First-principles data

1. HfMo2 (space group Fd-3m, #227), neutral molybdenum-site vacancy, cell size N_atoms = 24: DFT (PBEsol) mean outward displacement of first-shell atoms from the defect site -0.126 Å, maximum displacement of a host atom from its unrelaxed position 0.130 Å
2. NbP (space group P-6m2): r2SCAN meta-GGA volume per atom 16 Å^3/atom
3. Li8Ag4Bi3Sb (space group P-43m, #215): r2SCAN meta-GGA volume per atom 19 Å^3/atom
4. Sr3CaHF7 (space group Amm2, #38), neutral fluorine-site vacancy (site 4 of 5), 24-atom supercell, referenced to the pure elements: DFT (PBEsol) defect formation enthalpy ΔH_f 6.4 eV
5. HfTi2Si3C6 (space group Cm), (010) surface, 9.7 Å film: DFT (PBE) EA 3.6 eV
6. InAl2Sb3 (space group P3m1, #156): DFT-LDA cell parameter a 4.412 Å, c 10.80 Å
7. VMoN2 (space group P63/mmc, #194), neutral vanadium-on-molybdenum antisite, 32-atom supercell, referenced to the pure elements: PET-OMat-S (machine-learned potential) defect formation enthalpy ΔH_f -1.2 eV
8. Li2RhGa (space group F-43m, #216), neutral lithium-site vacancy (next to 4 Li and 4 Rh), 32-atom supercell, referenced to the pure elements: PET-OMAD-S (machine-learned potential) defect formation enthalpy ΔH_f 1.1 eV